Computed values

TaGa<sub>2</sub>Al (100) (space group No. 139), 3.8 Å film by HSE03 (remark: doubtful: it includes the strain energy of another functional's geometry) => surface energy 1.84 J/m2
CsCl-type TmAu (space group Pm-3m), (110) surface, 7.5 Å film by r2SCAN (remark: doubtful: the cells may be in different spin or electronic states, so their differences needn't come from the stated change) => surface energy 0.63 J/m2
YTiIr<sub>2</sub>Al (100) (space group No. 119), 8.0 Å film by PBEsol => surface energy 1.80 J/m2
Sn<sub>5</sub>SSe<sub>4</sub> (100) (space group No. 139), 6.3 Å film by LDA (remark: doubtful: it includes the strain energy of another functional's geometry) => surface energy 0.61 J/m2
RhNiP (10-10) (space group No. 189), 5.1 Å film by r2SCAN+rVV10 => surface energy 1.99 J/m2
VMo3 (space group Immm), (010) surface, 4.4 Å film by HSE06 (remark: doubtful: it includes the strain energy of another functional's geometry) => surface energy 3.18 J/m2
RuB2 (space group Pmmn), (100) surface, 7.1 Å film by MACE-MPA-0 (machine-learned potential) => surface energy 2.41 J/m2
ZrRuCoGa (space group F-43m), (110) surface, 6.5 Å film by PET-OMat-S (machine-learned potential) => surface energy 1.84 J/m2
CsInBr3 (space group Fm-3m), (110) surface, 16.1 Å film by r2SCAN+rVV10 => surface energy 0.18 J/m2
Ti<sub>2</sub>NbPd<sub>8</sub> (100) (space group No. 12), 13.2 Å film by r2SCAN => surface energy 2.12 J/m2
HfNi<sub>7</sub>As<sub>2</sub> (100) (space group No. 139), 7.4 Å film by HSE06 (remark: doubtful: it includes the strain energy of another functional's geometry) => surface energy 1.68 J/m2
TaRh (001) (space group No. 10), 18.1 Å film by optB86b-vdW (remark: doubtful: it includes the strain energy of another functional's geometry) => surface energy 2.61 J/m2
Y<sub>3</sub>NiZn<sub>2</sub>Al<sub>3</sub> (10-10) (space group No. 189), 12.0 Å film by PBEsol => surface energy 1.43 J/m2
Cr<sub>4</sub>Fe<sub>5</sub> (110) (space group No. 139), 11.8 Å film by r2SCAN (remark: doubtful: the run may have ended in a false, metastable or unconverged electronic or spin state) => surface energy 3.13 J/m2
Zr4FeGa (space group P4/mcc), (110) surface, 13.7 Å film by r2SCAN+rVV10 => surface energy 1.79 J/m2
YAuO (100) (space group No. 129), 9.5 Å film by r2SCAN+rVV10 => surface energy 1.26 J/m2
Zr<sub>4</sub>CoPd (101) (space group No. 124), 4.1 Å film by LDA (remark: doubtful: it includes the strain energy of another functional's geometry) => surface energy 2.12 J/m2
Cu<sub>2</sub>InSn (001) (space group No. 59), 14.3 Å film by SevenNet-0 (machine-learned potential) => surface energy 0.62 J/m2
Th<sub>2</sub>Ge (101) (space group No. 140), 4.6 Å film by PBEsol => surface energy 1.42 J/m2
monoclinic iron(III) arsenate (010), 12.2 Å film by HSE06 (remark: not the ground state) => surface energy 0.67 J/m2
CoCrAs<sub>2</sub> (100) (space group No. 31), 3.5 Å film by SevenNet-0 (machine-learned potential) => surface energy 0.81 J/m2
Mn<sub>4</sub>FePtNi<sub>4</sub> (110) (space group No. 83), 4.7 Å film by PBEsol+SOC => surface energy 2.24 J/m2
Sr<sub>2</sub>MgZn (11-20) (space group No. 160), 9.5 Å film by r2SCAN+SOC (remark: doubtful: it includes the strain energy of another functional's geometry) => surface energy 0.54 J/m2
CdSnZn<sub>2</sub>Te<sub>4</sub> (100) (space group No. 82), 9.8 Å film by r2SCAN => surface energy 0.28 J/m2
SrCa<sub>4</sub>S<sub>5</sub> (010) (space group No. 12), 8.1 Å film by r2SCAN+D3(BJ) => surface energy 1.13 J/m2
Nb<sub>4</sub>GaSb<sub>2</sub> (101) (space group No. 140), 4.5 Å film by HSE06 (remark: doubtful: it includes the strain energy of another functional's geometry) => surface energy 1.61 J/m2
θ-aluminum(III) oxide (100) (space group No. 12), 11.5 Å film by PBEsol+D3(BJ) (remark: doubtful: it includes the strain energy of another functional's geometry) => surface energy 1.10 J/m2; vs measured: Al2O3 (phase not stated): mean surface energy 0.905 J/m² (face)
discandium trisulfide (010) (space group No. 15), 16.3 Å film by N12 (remark: doubtful: it includes the strain energy of another functional's geometry) => surface energy 0.36 J/m2
MgHfZn (100) (space group No. 129), 6.4 Å film by HSE06 (remark: doubtful: it includes the strain energy of another functional's geometry) => surface energy 1.44 J/m2
TiAu<sub>2</sub>Al (110) (space group No. 123), 6.5 Å film by PBEsol+SOC (remark: doubtful: it includes the strain energy of another functional's geometry) => surface energy 1.35 J/m2
IrRhPd (10-10) (space group No. 164), 4.7 Å film by BEEF-vdW (remark: doubtful: it includes the strain energy of another functional's geometry) => surface energy 2.14 J/m2
Co<sub>2</sub>Ag<sub>3</sub>Cu (11-20) (space group No. 156), 8.1 Å film by BEEF-vdW (remark: doubtful: it includes the strain energy of another functional's geometry) => surface energy 0.85 J/m2